Calculated properties

the reactant complex of the gas-phase oxidative addition RhCp + SiHCl3 → RhH(SiCl3)Cp, triplet by ωB97X-D3(BJ) -> spin density summed over the first reactant's atoms 1.85
reactant complex for gas-phase abstraction from Ta(CH3)3Cl2 by atomic chlorine to give Ta(CH2)(CH3)2Cl2 and HCl, doublet state by ωB97X-D3(BJ) -> spin density summed over the first reactant's atoms 0.50